Calculations on a Si dangling bond (backed by three Si, a centre of the Pb family) near the interface of SiO2 on Si(111) (model 2) (1.6 Å into the Si from interface 1) with hybrid DFT (HSE06) (remark: one site in one model; this method failed its lab check) yield a transition level above valence band of amorphous SiO2 (0/-1) of 4.74 eV and a transition level below conduction band of amorphous SiO2 (0/-1) of 2.74 eV.